First-principles data

unsupported slab model of β-Ga2O3(100) built from 6 cation layers of the C2/m crystal, indexed on a 12.2 × 3.0 × 5.8 Å cell, 2×1 cell, with 2 H2O taken up on each face per 35 Å² cell by r2SCAN+rVV10 (remark: not checked against measurements) → energy relative to the bulk β (C2/m) phase and free H2O at 0 K 25.3 meV per cation